G₀W₀@r2SCAN, with spin-orbit coupling where it matters, averaged at 300 K, over all directions gives Al5As3S3 (space group Pmm2) an average hole effective mass (G0W0) of 0.39 m_e.